DFT results

[PBEsol] SrTiO₃-based perovskite alloy with 2 La on the Sr sublattice and 2 Ga on the Ti sublattice per 8 formula units, one SQS supercell, lattice and ions fully relaxed (remark: not checked against measurements): energy with respect to 0.75 SrTiO₃ + 0.25 LaGaO₃ in their perovskite phases = 6.1 meV per formula unit
[PBEsol ΔSCF on r2SCAN+rVV10 geometries] bare Al(111), Cl atom (bonded to Al of the surface) of the adsorbed product of the step HfCl4 → HfCl3* + Cl*, coverage 0.91 per nm² (remark: not checked against measurements; the product may have lower forms): BE(Cl 2p3/2) + Φ(adsorbate-free surface) − BE(Cl 2p3/2, Cl bonded to Hf in HfCl₄ gas) = -3.95 eV
[r2SCAN] wurtzite BeO, Hᵢ center, charge +1, C3v symmetry, atom: the defect's H, with 1 O as neighbours: H···O distance to the nearest acceptor that the O–H bond points toward = 2.14 Å, R(O···O) to the nearest acceptor faced by the O–H group = 2.88 Å, O-H···O angle to the nearest acceptor that the O-H bond points toward = 134 degrees
[r2SCAN ΔSCF on r2SCAN+rVV10 geometries] (101) surface of α-cristobalite SiO₂ with a single-silanol density of 4.9 nm⁻², O atom (in C4H11O3Si; bonded to H and Si; accepting an H bond from O) of the adsorbed product of the step O-Si(OEt)3* + H2O → O-Si(OH)(OEt)2* + EtOH (earlier: Si(OEt)4 binds at O-H and loses OEt as EtOH), adsorbate coverage of 0.61 per nm² (remark: its lab check passed, but had no case like this; the product may have lower forms): E_B(O 1s) (adsorbate-free surface E_vac = 0, calibrated to one experimental line) = 538.85 eV, binding energy offset of the oxygen 1s photoemission peak from the substrate's own peak = 0.88 eV, ΔBE_initial(O 1s) vs. substrate peak = 0.40 eV, O 1s XPS shift due to final-state effects, measured from the substrate's own peak = 0.48 eV
[CCSD(T)//PBE0-D3(BJ)] gas-phase reaction SeH(OH) → Se + H2O (remark: not checked against measurements; the products need a change of spin): single-step enthalpy barrier at 298 K = 172.4 kJ mol⁻¹
[HSE06 (partly with r2SCAN force constants) + T-matrix and Boltzmann transport] beta-Si₃N₄, Li(Si) center, q = -3, defect density 1×10²⁰ cm⁻³, without phonon-carrier scattering, orientational average (remark: the same calculation in r2SCAN missed its lab check on dopants that give free carriers; the defect's scattering is probably a little low; this method makes the pure crystal's conductivity far too high): lattice thermal conductivity κ_L at 200 K = 156 W/mK, lattice thermal conductivity κ_L at 400 K = 80.7 W/mK, lattice thermal conductivity κ_L at 600 K = 56.0 W/mK
[HSE06] orthorhombic Pca2_1 ZrO₂ with Gd and Ga on 3.12% and 3.12% of the cation sites and compensating V_O on 1.56% of the O sites, relaxed lattice parameters and positions (zero stress), one Zr₃₀GdGaO₆₃ SQS, no configurational averaging (remark: not checked against measurements; 4f levels left out): theoretical band gap E_g (counting any defect levels) = 5.16 eV
[r2SCAN] Rh [Fm3̄m], freestanding 1.76 nm thick membrane with (111) surface orientation, made, slab of 8 atomic layers, ordered H adlayer (8 atoms/nm²) on the top surface, 300 K, transport along [101̄], projected onto atomic spheres (remark: magnetic here, unlike the bulk, perhaps spuriously; functionals differ widely on its moments): relative contribution of adsorbed hydrogen to the ballistic conductance = 0.1 %, fraction of the ballistic conductance carried by layer 1 from the top = 13.1 %, fraction of the ballistic conductance carried by layer 2 from the top = 13.6 %, fraction of the ballistic conductance carried by layer 3 from the top = 11.5 %, fraction of the ballistic conductance carried by layer 4 from the top = 11.9 %, fraction of the ballistic conductance carried by layer 5 from the top = 12.1 %
[r2SCAN+rVV10] in-layer Fe interstitial defect in free-standing ML 2H-MoSe₂ (remark: the same atoms are lower as another defect; such values missed their lab check): ε(0/+) − E_v = 0.76 eV, E_c − ε(0/+) = 0.81 eV, ε(+1/0) vs. vacuum = -4.82 eV, ε(−/0) − E_v = 1.29 eV, E_c − ε(−/0) = 0.28 eV, ε(0/-1) vs. vacuum = -4.29 eV
[r2SCAN with HSE06 band edges] cubic Y₂O₃ [Ia3̄], C(O) center: zero-phonon line (ZPL) for hole capture at q = 0 = 2.86 eV, d_FC (hole capture, initial charge state 0) = 1.56 eV, average vibrational quantum for hole capture by a center of charge 0 = 31 meV, Huang–Rhys factor (lower bound) for hole capture in the 0 charge state = 50.7, classical hole capture barrier (q = 0) = 0.27 eV, luminescence band width at 300 K for capture of a hole by the defect with charge 0 = 0.71 eV
[PBEsol] perovskite phase of SrTiO₃, (001) film clamped to the lattice of SrNbO3, space group Ima2, pseudocubic axes a ≤ b (remark: not checked against measurements; the cell is polar, so this may be a frozen ferroelectric's response; omits the quantum motion that keeps real SrTiO3 non-polar): point-charge polarization with formal ionic charges = 31.9 μC/cm²
[RPBE//rev-vdW-DF2] reaction NO* → N* + O* on Sc/Si-terminated ScSi(010) (axes c < a < b) (remark: not checked against measurements; the program warned about an electronic state): ΔE of reaction with adsorbates at infinite separation = -2.39 eV
[optB88-vdW//rev-vdW-DF2] SiHN(C(CH₃)(NCH₃))(CH₃)* → SiN(C(CH₃)(NCH₃))(CH₃)* + H* on the Ni-terminated δ-Ni₂Si(100) surface (b < a < c) (remark: not checked against measurements; the surface itself rearranges): ΔE of reaction with adsorbates at infinite separation = -0.01 eV
[r2SCAN] titanium nitride (TiN) [Fm3̄m], Naᵢ diffusion (remark: not checked against measurements): migration barrier in all three dimensions = 0.75 eV, dissolution energy of Na at the rate-limiting saddle point (reference: bulk sodium) = 10.62 eV
[DD-PBE0] interstitial O in amorphous In-Ga-Zn oxide (In:Ga:Zn = 10:1:1), at a site where it rests at charge 0 as a peroxide ion, with O bonded to Zn at 2.00 Å, In at 2.14 Å, and O bonded to In at 2.17 Å, In at 2.41 Å, Fermi level at the conduction band minimum, against ½O2 (remark: a learned potential made the glass; not checked against measurements, and a related check on crystals missed; one site in one model): charged-state formation energy (q = 0) = 0.72 eV, charged-state formation energy (q = -2) = -1.05 eV
[r2SCAN+rVV10] EtSH adsorbed on bare Si(100), with buckled dimers (p(2×2)), coverage 0.85 per nm², intact (remark: at best metastable, as a reacted form is lower in r2SCAN+rVV10): surface deformation energy = 0.20 eV, adsorbate distortion energy = 0.02 eV, interaction term of the adsorption energy, with adsorbate and surface in their deformed geometries = -1.64 eV, dispersion component of the adsorption energy from the nonlocal correlation functional = -0.27 eV
[r2SCAN] monoclinic HfO₂ [P2₁/c], Fᵢ-Hᵢ complex, charge 0, C1 symmetry, local vibrational mode: the 2nd highest of 2, a bend or wag of H across its bond to O: harmonic wavenumber shift Δν for ¹⁸O-for-¹⁶O substitution at one oxygen atom 0.97 Å from the defect's hydrogen = -5.1 cm^-1
[r2SCAN ΔSCF] a-GaZnO (Ga:Zn = 1:2), O atom (neighbours Ga at 1.80 Å (which has 4 O), Zn at 2.02 Å (4 O), Zn at 2.02 Å (5 O)), pristine, quenched model 2 (remark: not checked against measurements; a learned potential made the glass): O 1s core-level binding energy shift relative to the O average in the defect-free film = -0.03 eV
[ωB97M-V/C-PCM//B3LYP-D4] splitting of the Ti–N bond of Ti(OH)₃-NH₂ (a molecular model of the oxidised surface of titanium nitride) on reaction with HCl in water, microsolvated by 3 additional H2O, c(preassociated etchant) = 1 mol/L, entering ligand first adds to the metal center (remark: this method missed its lab check; the change with temperature is unreliable; a lower path may exist; the metal has fewer neighbors than in many solids, so may react far more easily than its film; the metal may hold too few waters; ωB97M-V's barriers on metals are below measured ones): log₁₀(k_TST/s⁻¹) per bond (80 °C, [preassociated etchant] = 1 M) = -3.9
[TASK on r2SCAN+rVV10 geometries] RuAl/Al₀.₆₇Sc₀.₃₃N/RuAl stack in short circuit ((0001)-oriented wurtzite film, Al-terminated (001) electrodes), 8 cation layers thick, ordered alloy with zigzag minority-cation chains, CsCl-type RuAl strained to match the film, abrupt interfaces, single domain (remark: the same calculation in HSE06 missed its lab check; the electrode is strained by up to 5.5%): Schottky barrier for electrons Φ_Bn (P away from the contact) = 1.07 eV, φ_Bn at the interface where P points from the film into the electrode = 1.12 eV, φ_Bp at the interface where P points from the electrode into the film = 2.88 eV, φ_Bp at the interface where P points from the film into the electrode = 2.83 eV
[ωB97M(2)//PBE0-D3(BJ)] gas-phase reaction Zr(OtBu)4 → Zr(OH)(OtBu)3 + Me2C=CH2 (remark: not checked against measurements): ΔrH(298 K) = 78.4 kJ mol⁻¹
[a mean-field microkinetic model on RPBE//rev-vdW-DF2 (worse than guessing on published processes)] two-step thermal ALD recipe for Ru on Ru(101̄5) (Ru(η4-C4H6)(PhEt) → HCOOH), doses: 10 Pa for 2 s then 100 Pa for 10 s, with 5 s purges, PhEt: ethylbenzene (remark: this model missed its lab check; every site acts as a step edge in the model; the precursor already loosens a ligand as it lands; the model has no sink for the precursor's carbon, so any that stays limits growth; no sign that the precursor is stable): maximum ALD window temperature in a 50–400 °C scan = 275 °C
[rev-vdW-DF2//r2SCAN+rVV10] O/Ge(100), coverage 1.6 O nm⁻², adsorbed on the clean p(2×2) buckled-dimer reconstruction, cell area 1.28 nm² (remark: a rebuilt layer, which a real surface needn't reach; r2SCAN+rVV10 missed its lab check on level shifts): ΔV_vac relative to the unmodified surface, referenced to the bulk-like potential in the slab interior = 0.21 eV
[rev-vdW-DF2] solid In(iPr-amd)3, molecular crystal, space group R3, 1 formula unit per primitive cell, an ordered model of a disordered crystal (remark: this method missed its lab check on differences between like compounds; this functional's sublimation energies depend on the pseudopotentials): static sublimation energy without vibrational contributions = 140.2 kJ mol⁻¹, molar sublimation enthalpy Δ_subH_m(298 K) = 137.4 kJ mol⁻¹, E_coh (relative to isolated molecules at the in-crystal geometry) = 148.4 kJ mol⁻¹, monomer relaxation energy E(optimized) − E(crystal geometry) = -8.3 kJ mol⁻¹
[r2SCAN with half a core hole] amorphous oxide with a metal composition of In:Ga:Zn = 1:2:1, O atom (neighbours Ga at 1.87 Å (which has 4 O), In at 2.11 Å (5 O), In at 2.22 Å (6 O), In at 2.58 Å (4 O); 2.07 Å from the defect) at an O vacancy (charge 0; the missing O was bonded to 3 In and 1 Ga; nearest metals In at 1.3 Å, Ga at 2.0 Å, In at 2.4 Å, In at 2.5 Å and Zn at 3.1 Å), smeared by 1 eV, energy axis anchored to the peak position measured for ZnO (remark: not checked against measurements; a learned potential made the glass): O K-edge XAS peak cross-section (1st of 3 peaks) = 1.21 Mb, X-ray absorption cross-section σ at the 2nd of 3 O K-edge peaks = 0.75 Mb, photoabsorption cross-section σ at the 3rd of 3 O K-edge peaks = 0.96 Mb
[r2SCAN+rVV10] clean Ge(001)-2×1, reaction As (second layer) + Ge (top layer) → As (top layer) + Ge (second layer) (direct exchange between the top two layers; the two bonded atoms swap places directly, with no adatom or vacancy to help), 2.56 nm² cell: ZPE contribution to the activation energy = -0.02 eV, zero-point correction to ΔE_rxn = 0.01 eV
[RPBE] the Ru vacancy on Ru/Si-terminated Pnma Ru2Si(100), ideal cut, lowest-energy termination (remark: not checked against measurements; a lower form of the defect may exist; may depend on the cell's size; may include the magnetism of the slab's underside; uses lower magnetic states in which it wasn't relaxed; this ideal face wouldn't be stable in equilibrium): effective formation energy at 300 °C relative to the stoichiometric bulk crystal = -0.47 eV
[PBEsol on rescaled r2SCAN geometries] Os [P63/mmc], free-standing 0.65 nm thick (0001) film, 3 atomic layers: DOS at E_F = 0.785 states/(eV atom)
[r2SCAN + a Boltzmann size-effect model] B2 ScAl, orientation-averaged, single crystal, diffuse surface scattering (p = 0) (remark: not checked against measurements; its bulk resistivity comes from a calculation that missed its lab check): ρ(295 K) of a square wire, w = h = 5 nm = 52.6 μΩ-cm, ρ(295 K) of a square wire, w = h = 10 nm = 33.3 μΩ-cm, ρ(295 K) of a square wire, w = h = 20 nm = 23.5 μΩ-cm, ρ(295 K) of a square wire, w = h = 50 nm = 17.8 μΩ-cm
[r2SCAN] the Σ3 (11-1)/(-1-15)[1-10] asymmetric tilt grain boundary in bcc Mo: closest Mo-Mo approach = 2.48 Å
[r2SCAN] tetragonal P42/nmc Hf₀.₅Zr₀.₅O₂ with Y and Ta substituting 12.5% and 12.5% of the cations, respectively, relaxed lattice parameters and positions (zero stress), one Hf₁₂Zr₁₂Y₄Ta₄O₆₄ SQS, no configurational averaging (remark: the same calculation in r2SCAN+rVV10 missed its lab check): one third of the trace of the static dielectric tensor at fixed strain = 43.6, smallest eigenvalue of the static ε_r tensor at zero strain change = 22.5, intermediate principal static dielectric constant at constant strain = 46.6, largest principal static relative permittivity ε^S = 61.7
[r2SCAN+rVV10] Si₂N₂O (amorphous), reaction Si-O + HBr → Si-Br + H-O of one molecule with one Si-O bond, at one 1.63 Å bond picked for a low transition state and for a low product, with the attacked Si bonded to 3 O and 1 N, and the leaving O to 2 Si at an angle of 120° to the bond, in the product (remark: a learned potential made the glass; the attacked bond doesn't fully break): d(Si–O) between the attacked and leaving atoms = 1.88 Å, Si(attacked)–Br(molecule) distance = 2.30 Å, distance between the Br of the molecule and the transferred H = 2.70 Å, distance of the transferred hydrogen atom from the leaving oxygen atom = 1.00 Å